DFT results

formula	symmetry	system	theory	remark	result
α-quartz SiO2	P3221	As on Si's site next to Zr on Si's site, net spin 1 μB at charge 0 and 0 μB at charge -1	r2SCAN meta-GGA	one charge is never the lowest (negative U); such values missed their lab check	relaxation energy (charge 0, from the geometry of charge -1) 1.57 eV; Huang Rhys factor (charge 0, from the geometry of charge -1) 67; effective phonon energy (charge 0, along the 0/-1 configuration coordinate) 19 meV; relaxation energy (charge -1, from the geometry of charge 0) 1.97 eV; Huang Rhys factor (charge -1, from the geometry of charge 0) 77; effective phonon energy (charge -1, along the 0/-1 configuration coordinate) 22 meV
ferroelectric orthorhombic hafnia	-	complex of O-site N and O-site N, charge +3, at a 3-fold site of O and a 4-fold site of O, C1 symmetry, local vibrational mode: the only one, mainly a stretch of N-N	RPBE at r²SCAN's lattice	its lab check passed, but had no case like this	harmonic wavenumber 1844 cm-1